Crystal & Space group & Functional & Result & experiment \\
\hline
cubic perovskite AgNiF3 & - & r²SCAN+U & energy above hull 27 meV/atom; density 6.03 g/cm³ & - \\
Bi2ZnB2O7 & Pba2, No. 32 & DFT-HSE06 & theoretical least direct gap 3.96 eV; theoretical band gap with spin-orbit coupling 3.43 eV; theoretical least direct gap with spin-orbit coupling 3.67 eV & Bi2ZnB2O7 (phase not stated): band gap 3.03 eV \\
zinc-blende InP & F-43m & GW (G0W0 from r²SCAN) & theoretical least direct gap 1.45 eV; quasiparticle weight at valence top 0.76; quasiparticle weight at conduction bottom 0.79; theoretical band gap with spin-orbit coupling 1.42 eV; theoretical least direct gap with spin-orbit coupling 1.42 eV & band gap 1.35 eV (sphalerite, at Γ), band gap 1.34 eV (cubic, 293 K) \\
La6NiAl2 & P-62m, No. 189 & DFT-r2SCAN & elastic constant (C11) 62.9 GPa; elastic constant (C12) 29.1 GPa; elastic constant (C13) 28.1 GPa; elastic constant (C33) 52.5 GPa; elastic constant (C44) 22.9 GPa & - \\
LiSr2RuN4 & P21/m & DFT-r2SCAN & electron mass (along b) 1.7 m_e; electron mass (at 5° from c) 7.5 m_e; electron mass (at 5° from the normal to the bc plane) 29 m_e & - \\
LaYNi2Ge4 & Amm2 & DFT-r2SCAN & volume 18 Å³/atom & - \\
BaNiIrO6 & P312, No. 149 & r²SCAN+U & bulk modulus 105 GPa & - \\
Sc2GeAs & R-3m & DFT-r2SCAN & permittivity at 633 nm (ε1) 0.61; permittivity at 633 nm (ε2) 11 & - \\